Compound, Symmetry, Functional, Result, expt.
MgZn₂, Cmcm, PBEsol, volumetric mass density 5.262 g/cm³; average nearest-neighbor distance ⟨dNN⟩ 2.659 angstrom; a-axis lattice constant 9.440 angstrom; length of lattice vector b 4.791 angstrom; lattice constant c 4.328 angstrom; average distance from Zn to its 12 nearest neighbors 2.838 angstrom, "MgZn2 (η', distorted Ni2In (B8_2) type, P21/m): density = 4.34 g/cm³ (density from lattice constants, precipitate in Al-Zn-Mg alloy, electron diffraction)"
Cd₃Mg₄ZnS₅Se₃, Cm, PBE, volumetric mass density 3.705 g/cm³; average nearest-neighbor distance ⟨dNN⟩ 2.483 angstrom; a-axis lattice constant 27.90 angstrom; length of lattice vector b 4.150 angstrom; lattice constant c 7.183 angstrom; lattice angle β of the conventional cell 104.8 °, -